Simulation summary

Formula, Symmetry, System, Theory, Remark, Result, experiment
Cs2AgInCl6 double perovskite, Fm-3m, -, PBE+D3(BJ), -, lowest q = 0 optical phonon frequency ν_opt (minus sign if imaginary) 39.75 cm-1, -
Cd₃HgZn₂S₆, Cm, -, PET-OMat-S (machine-learned potential), -, average volume per atom 24.2 Å³ per atom, -
double perovskite Ba₂YNbO₆, -, +0.75% [111] uniaxial strain, GGA-PBE, -, total (electronic + ionic) dielectric constant 83.5, "unstrained Ba2YNbO6 (Fm-3m): static permittivity = 29 (ceramic, 300 K, at 4.9 GHz)"
Bi2InSbSe6, -, sheet, GGA-PBE, doubtful, ionization potential 5.49 eV, -